First-principles data

NH2/H-terminated AlN(10-10) (one NH2 on each surface Al, one H on each surface N), band of the scissor of NH2 bonded to Al (2 modes per cell) at the reacting site after the step N-H* + Hf(NMe2)4 → N-Hf(NMe2)3* + HNMe2, 0.9 nm² cell
functional: r2SCAN+rVV10
remark: noisy force constants; the product may have lower forms
harmonic wavenumber of the band's lowest mode: 1558 cm-1
harmonic wavenumber of the band's highest mode: 1571 cm-1
harmonic wavenumber (as seen by a field normal to the surface): 1558 cm-1
harmonic wavenumber (as seen by a field parallel to the surface): 1569 cm-1

otherwise H-terminated Si(110), band of the bend of GeH bonded to two Ge and two Si (2 modes per cell) at the reacting site after the step GeH3* → GeH* + H2(g) (at two bonded surface atoms (Ge-GeH3 and Ge-H)), 1.3 nm² cell
functional: r2SCAN+rVV10
remark: the product may have lower forms
harmonic wavenumber of the band's lowest mode: 544 cm-1
harmonic wavenumber of the band's highest mode: 578 cm-1